First-principles data

DFT-r2SCAN gives Cu7Ge (space group Fm-3m) a calculated band gap of 0.00 eV.